Computed values

* bare α-Al2O3(0001), band of the antisymmetric Si-C stretch of CH3 bonded to Si (mixed with the rock of CH3 bonded to Si; one mode per cell) at the reacting site after the step SiMe3Cl → SiMe3* + Cl*, 1.4 nm² cell: DFT-PBEsol (remark: not checked against measurements; other bonds also changed, which the equation doesn't show; the product may have lower forms) out-of-plane IR intensity per cell 0.1 km/mol
* AlN(10-10) passivated with one NH2 group on every outermost Al and one H atom on every outermost N, band of the bend of NH bonded to Al and Hf (mixed with the rock of NH2 bonded to Al; the lower in wavenumber of 2 such; one mode per cell) at the reacting site after the step N-H* + Hf(NMe2)4 → N-Hf(NMe2)3* + HNMe2, 0.9 nm² surface cell: rev-vdW-DF2 (remark: not checked against measurements; the product may have lower forms) out-of-plane IR intensity per cell 2.0 km/mol
* bare (0001)-oriented Ru, band of the N-C stretch of CH3 bonded to N (mixed with the N-C stretch of CH2 bonded to N and Ru; one mode per cell) at the reacting site after the step NMe2* → MeN=CH2* + H* (earlier: NMe2 is adsorbed alone), 1.0 nm² surface cell: rev-vdW-DF2 (remark: not checked against measurements; the product may have lower forms) out-of-plane IR intensity per cell 4.7 km/mol
* hydroxylated (101) face of α-cristobalite SiO2 with 4.9 OH nm⁻² present as single silanols, band of the Si-O stretch of OH bonded to Si (mixed with the motion of the slab's own bonds; the higher in wavenumber of 2 such; 2 modes per cell) at the reacting site before the step O-HfCl3* + N2H4 → O-HfCl2(NHNH2)* + HCl (earlier: HfCl4 binds at O-H and loses Cl as HCl), 1.6 nm² surface cell: DFT-PBEsol (remark: not checked against measurements; rough, from few k-points) per-cell infrared absorption intensity summed over x and y in the surface plane 170 km/mol
* NH2/NH-terminated β-Si3N4(0001) (6.0 NH2 nm⁻², 6.0 NH nm⁻²), band of the rock of NH2 bonded to Si (the higher in wavenumber of 2 such; 2 modes per cell) at the reacting site after the step N-H* + MoCl5 → N-MoCl4* + HCl, 1.5 nm² surface cell: rev-vdW-DF2 (remark: not checked against measurements; other bonds also changed, which the equation doesn't show; the product may have lower forms) out-of-plane IR intensity per cell 28 km/mol
* bare GaN(10-10), band of the rock of CH3 bonded to N (the 3rd highest in wavenumber of 3 such; one mode per cell) at the reacting site after the step Hf(NMe2)4 → Hf(NMe2)3* + NMe2*, 1.0 nm² cell: r2SCAN+rVV10 (remark: not checked against measurements; the product may have lower forms) out-of-plane IR intensity per cell 1.3 km/mol
* bare (111)-oriented Ir, band of the up-and-down vibration of H bonded to three Ir (one mode per cell) at the reacting site before the step OMe* + H* → MeOH (earlier: MeOH dissociates at a bond to H), 1.0 nm² surface cell: DFT-PBEsol (remark: not checked against measurements) out-of-plane IR intensity per cell 0.2 km/mol
* otherwise H-covered Si(110), band of the Si-H stretch of SiH bonded to three Si (2 modes per cell) beside the reacting site before the step PH3(g) → PH2* + H* (at two bonded surface atoms (bare Ge and bare Ge)), 1.3 nm² cell: DFT-PBEsol (remark: not checked against measurements; rough, from few k-points) per-cell infrared absorption intensity summed over x and y in the surface plane 150 km/mol